DFT results

Calculations on Al4P3As [P-4m2] (+2% biaxial strain in the (001) plane) with DFT-HSE06 yield a lowest zone-centre optic mode frequency (negative when imaginary) of 105.1 1/cm.